With transition-state theory on CCSD(T)//PBE0-D3(BJ), we obtain for the gas-phase reaction Ta(OMe)5 + HF → TaF(OMe)4 + MeOH (remark: not checked against measurements; the reactants first form a complex; a lower saddle may have been missed; the barrier from the reactants' complex may be much higher) a log10 of the rate per molecule in s⁻¹ at a co-reactant partial pressure of 100 Pa and 200 °C of 5.7, a log10 of the rate per molecule in s⁻¹ at a co-reactant partial pressure of 100 Pa and 300 °C of 5.0 and a log10 of the rate per molecule in s⁻¹ at a co-reactant partial pressure of 100 Pa and 400 °C of 4.6. Calculations on splitting of chemisorbed SiF3I into adsorbed SiF3 and an iodine adatom on Si-terminated NiSi2(111) with harmonic transition-state theory on optB88-vdW//rev-vdW-DF2 (remark: the same calculation in rev-vdW-DF2 missed its lab check on barriers) yield a base-10 logarithm of the forward reaction rate constant in s⁻¹ at 200 °C of 8.7, a base-10 logarithm of the forward reaction rate constant in s⁻¹ at 300 °C of 9.3, a base-10 logarithm of the forward reaction rate constant in s⁻¹ at 400 °C of 9.7, a log10 of the reverse rate constant in s⁻¹ at 300 °C, per site at unit coverages of 0.1 and a log10 γ at 300 °C, γ = reaction probability per gas-surface collision of -3.5. Calculations on bond scission in a free TaF4(NH2) molecule to form TaF4 and NH2 with r²SCAN-D4//ωB97X-D3(BJ) (remark: not checked against measurements) yield a BDE at 0 K of 4.13 eV. Calculations on a B-for-Ga substitution (BGa) in indium gallium zinc oxide [R3m] (ordered supercell, defect charge +2, B displaced from the lattice site after relaxation) with r²SCAN yield a shortest B–O distance among the neighbors of B and of its initial site of 1.46 Å, a longitudinal spring constant between boron and its nearest oxygen atom among the neighbors of its relaxed and initial positions of 11.8 eV/Å², a B–O distance for the 2nd nearest O atom among the neighbors of B and of its initial site of 1.51 Å, a spring constant for stretching between boron and the 2nd closest oxygen atom adjacent to it or to its initial position of 9.9 eV/Å², a d(B–O) for the 3rd–4th closest O atoms among the neighbours of B and of its original site of 1.52 Å and a longitudinal spring constant between boron and its 3rd through 4th nearest oxygen atoms among the neighbors of its relaxed and initial positions of 4.6 eV/Å².